## OH-terminated m-HfO₂(-111) (terminal OH: 2.3 nm⁻², bridging OH: 2.3 nm⁻²), Hf atom (in C9H17HfN2O3; bonded to 2 N and 5 C, and to 2 O of the surface) of the adsorbed product of the step O-Hf(C5H5)(NMe2)2* + O3 → O-Hf(C5H5)(NMe2)(NMeCH2-OOOH)* (earlier: HfCp(NMe2)3 binds at O-H and loses NMe2 as HNMe2), coverage 0.76 per nm²
r2SCAN on r2SCAN+rVV10 geometries results
remark: the product may have lower forms
Bader charge on Hf in the ground state: 2.37 e
Bader charge on core-ionised Hf, counting the hole's positive charge: 2.34 e
extra electrons in the adsorbate's Bader volumes with the core hole relative to the ground state (overestimate of charge transfer): 0.36

## α-cristobalite SiO₂(101) slab carrying 4.9 NH₂ per nm² of surface, Hf atom (in Cl3Hf; bonded to 3 Cl, and to 3 N of the surface) of the adsorbed product of the step N-H* + HfCl4 → N-HfCl3* + HCl, coverage 0.61 per nm²
r2SCAN on r2SCAN+rVV10 geometries results
remark: one of several forms of this termination; the surface is metastable, as it has a lower form; the product may have lower forms
Bader charge on Hf in the ground state: 2.44 e
Bader charge on core-ionised Hf, counting the hole's positive charge: 2.44 e
extra electrons in the adsorbate's Bader volumes with the core hole relative to the ground state (overestimate of charge transfer): 0.45

## monoclinic HfO2(010) between TiN(001) electrodes with 3.7 more O per nm², Hf atom (bonded to 7 O at 2.16 to 2.30 Å and 1 C at 2.25 Å; bonded to the added C; 3.1 Å into the monoclinic HfO2(010) from the electrode's outer plane) at C on O's site (2.2 Å into the monoclinic HfO2(010) from the electrode's outer plane) in a stack
DFT-r2SCAN results
remark: one small model of the interface
Bader charge on Hf in the ground state: 2.63 e
number of electrons gained by the core-ionized atom in bands within ~1 eV of E_F: 0.18

## HfZrO4 in Pc, interstitial O, polar orthorhombic phase, Hf and Zr in alternate (001) planes, charge 0, on the O site with 2 Zr at 2.04 to 2.16 Å and 1 Hf at 2.13 Å
DFT-r2SCAN results
Bader charge of one Hf atom 3.5 Å from the defect center: 2.66 e
Bader charge of one O atom 4.0 Å from the defect center: -1.34 e
Bader charge of one O atom 4.3 Å from the defect center: -1.34 e
Bader charge of one Zr atom 4.5 Å from the defect center: 2.67 e
Bader charge of one O atom 4.9 Å from the defect center: -1.33 e

## one Hf atom on free-standing monolayer 1H-WS2 with one S vacancy in the upper face, where it lands from above
r2SCAN+rVV10 results
net atomic charge of Hf from Bader analysis: 1.32 e
Hirshfeld-partitioned spin magnetization on Hf: 0.00 μ_B
net spin moment: 0 μ_B
minimum Hf–W distance: 2.70 Å

## bare (0001) surface of α-Al₂O₃, Hf atom (in C9H24HfN3; bonded to 3 N, and to 3 O of the surface) of the adsorbed product of the step Hf(NEtMe)4 → Hf(NEtMe)3* + NEtMe*, coverage 0.73 per nm²
r2SCAN on r2SCAN+rVV10 geometries results
remark: the product may have lower forms
Bader charge on Hf in the ground state: 2.50 e

## β-Si₃N₄(0001) (6.0 NH₂/nm², 6.0 NH/nm²), Hf atom (in C3H12HfN3; bonded to 3 N, and to 2 N of the surface) of the adsorbed product of the step N-Hf(NH2)(NEtMe)2* + NH3 → N-Hf(NH2)2(NEtMe)* + HNEtMe (earlier: Hf(NEtMe)4 binds at N-H and loses NEtMe as HNEtMe, then NH3 replaces the grafted group's NEtMe with NH2, releasing HNEtMe), coverage 0.67 per nm²
r2SCAN on r2SCAN+rVV10 geometries results
remark: the product may have lower forms
Bader charge on Hf in the ground state: 2.43 e
Bader charge on core-ionised Hf, counting the hole's positive charge: 2.45 e
extra electrons in the adsorbate's Bader volumes with the core hole relative to the ground state (overestimate of charge transfer): 0.36

## orthorhombic Hf₀.₅Zr₀.₅O₂ thin film between (111)-oriented TiN electrodes, with 5.6 additional oxygen atoms per square nanometer, Hf atom (bonded to 5 O at 2.05 to 2.15 Å and 1 F at 2.17 Å; bonded to the added F; 3.0 Å into the orthorhombic Hf0.5Zr0.5O2 from the electrode's outer plane that the polarization points towards) at F on O's site (2.0 Å into the orthorhombic Hf0.5Zr0.5O2 from the electrode's outer plane that the polarization points towards) in a stack
DFT-r2SCAN results
remark: one small model of the interface; the oxide has a head-to-head domain wall
Bader charge on Hf in the ground state: 2.40 e
number of electrons gained by the core-ionized atom in bands within ~1 eV of E_F: 0.59

## TaC(001)/m-HfO₂(001)/TaC(001) stack, Hf atom (bonded to 4 O at 1.88 to 2.28 Å and 1 Ta at 3.08 Å; 3.0 Å into the monoclinic HfO2(001) from the electrode's outer plane) in a stack
DFT-r2SCAN results
remark: one small model of the interface
Bader charge on Hf in the ground state: 2.05 e
number of electrons gained by the core-ionized atom in bands within ~1 eV of E_F: 0.05

## Si(100)-(2×1) with every dimer capped by one OH and one H, the OH groups aligned on one side of the row, Hf atom (bonded to 4 F, and to 2 O of the surface) of intact adsorbed HfF4, coverage 0.85 per nm²
r2SCAN on r2SCAN+rVV10 geometries results
remark: less sure, as electrons probably drifted into a level that the hole pulls down
Bader charge on core-ionised Hf, counting the hole's positive charge: 2.99 e
extra electrons in the adsorbate's Bader volumes with the core hole relative to the ground state (overestimate of charge transfer): 0.23

## hydroxyl-covered hexagonal La₂O₃(0001) bearing 10.0 OH groups per square nanometer, Hf atom (in C6H18HfN3; bonded to 3 N, and to 3 O of the surface) of the adsorbed product of the step O-H* + Hf(NMe2)4 → O-Hf(NMe2)3* + HNMe2, coverage 0.83 per nm²
r2SCAN on r2SCAN+rVV10 geometries results
remark: one of several forms of this termination; the surface is metastable, as it has a lower form; the product may have lower forms; a little less sure, as it converged slowly
Bader charge on core-ionised Hf, counting the hole's positive charge: 2.55 e
extra electrons in the adsorbate's Bader volumes with the core hole relative to the ground state (overestimate of charge transfer): 0.35

## TaN(001)–amorphous HfO₂–TaN(001) junction with O added at an areal density of 4.8 nm⁻², Hf atom (bonded to 7 O at 2.00 to 2.44 Å; 4.9 Å into the amorphous HfO2 from the electrode's outer plane) in a stack
DFT-r2SCAN results
remark: one small model of the interface; the stack has a lower, rebuilt form
Bader charge on Hf in the ground state: 2.69 e

## HfSiO4 in I41/amd, Ge on Hf's site, charge 0
DFT-r2SCAN results
⟨q_Bader⟩ over 2 Hf atoms at 3.5 Å from the defect centre: 2.74 e
Bader charge of one Si atom 3.6 Å from the defect center: 3.21 e

## (3NH₂ + NH₃)/AlN(0001) with one adsorbate on each top-layer Al, Hf atom (bonded to 4 Cl, and to 3 N of the surface) of intact adsorbed HfCl4, coverage 1.00 per nm²
r2SCAN on r2SCAN+rVV10 geometries results
remark: the slab has an unscreened polarization field
Bader charge on Hf in the ground state: 2.45 e
Bader charge on core-ionised Hf, counting the hole's positive charge: 2.44 e
extra electrons in the adsorbate's Bader volumes with the core hole relative to the ground state (overestimate of charge transfer): 0.39